{"formula": "MoTiN2", "sg": "P6_3/mmc, hexagonal", "case": "(0001) in-plane biaxial strain of -3%", "xc": "GGA-PBE", "density of states within about 0.2 eV of the Fermi level [states/eV per atom]": 0.567, "energy relative to the unstrained cell [meV/atom]": 39.08, "mean in-plane stress, positive in tension [GPa]": -22.30}
{"formula": "K (potassium)", "sg": "Im-3m, cubic", "case": "at a pressure of 2 GPa", "observed": "K (Im-3m) at ambient pressure: plasma energy 3.84 eV (300 K, extrapolated from infrared, Drude fit from infrared)", "xc": "AM05", "density of states within about 0.2 eV of the Fermi level [states/eV per atom]": 0.682, "mean Fermi velocity [10⁵ m/s]": 8.213, "Drude plasma energy (mean over directions) [eV]": 4.610, "resistivity times mean free path, ρλ (mean over directions) [10⁻¹⁶ Ω m²]": 18.38}
{"formula": "Fe2Si (diiron silicide)", "sg": "P6_3/mmc, hexagonal", "case": "at a pressure of 1.5 GPa", "xc": "optB88-vdW", "density of states within about 0.2 eV of the Fermi level [states/eV per atom]": 1.034, "spin polarisation near the Fermi level [%]": -39.02, "largest spin moment on one atom [μB]": 2.018}
{"formula": "NbRuSr2O6", "sg": "P4/mmm, tetragonal", "xc": "GGA-PBEsol", "density of states within about 0.2 eV of the Fermi level [states/eV per atom]": 0.284, "spin polarisation near the Fermi level [%]": -1.85, "largest spin moment on one atom [μB]": 0.509}
{"formula": "RhGe (rhodium germanide)", "sg": "Pm-3m, cubic", "case": "sheared by +6.75% between the [110] and [001] axes", "xc": "PW91", "density of states within about 0.2 eV of the Fermi level [states/eV per atom]": 1.196, "mean Fermi velocity [10⁵ m/s]": 3.345, "energy relative to the unstrained cell [meV/atom]": 7.447, "shear stress [GPa]": 2.559}
{"formula": "In4NPAs2", "sg": "P-42m, tetragonal", "xc": "GGA-PBEsol", "remark": "doubtful", "density of states within about 0.2 eV of the Fermi level [states/eV per atom]": 0.074}
{"formula": "ordered Cu3Sb1.5As0.5", "sg": "R-3m, rhombohedral", "xc": "r2SCAN+rVV10", "remark": "doubtful", "density of states within about 0.2 eV of the Fermi level [states/eV per atom]": 0.542}
{"formula": "Ag3Sb", "sg": "Pmm2, orthorhombic", "xc": "GGA-PBEsol", "density of states within about 0.2 eV of the Fermi level [states/eV per atom]": 0.275, "mean Fermi velocity [10⁵ m/s]": 9.301}